BaCF (space group #12)
functional: r²SCAN
lowest zone-center optical phonon frequency (negative if imaginary): 57.52 cm⁻¹
mean high-frequency relative permittivity: 2.791
long-wavelength index of refraction (isotropic average): 1.671

Ga2Ca2O5 (space group #69)
functional: SCAN+rVV10
volume per atom: 12.1 A^3/atom

CuCsClBr (space group #63)
functional: PBEsol
bulk modulus: 23 GPa

Ga2InBP4 (space group #160), (0001) biaxial strain, ε = +1%
functional: LDA
volume per atom: 19.1 A^3/atom

Cr3TiN4 (space group #221)
functional: r²SCAN
remark: not the ground state
ρ_calc: 5.891 g/cm³
mean NN distance: 2.092 Å
a: 4.184 Å
mean bond length at the Ti site for 6-fold coordination: 2.092 Å
mean bond length at the Cr site for 6-fold coordination: 2.092 Å

NiPtSe4 (space group #10), fixed PtNiS4 cell
functional: rVV10
remark: without LO-TO splitting
highest-frequency Γ mode without LO–TO splitting: 281 cm⁻¹

Zr3MoPt2Si3 (space group Amm2)
functional: PET-OMat-S (machine-learned potential)
bulk modulus: 175 GPa

WTiSi2C4 (space group #156)
functional: PBEsol
volume per atom: 11.5 A^3/atom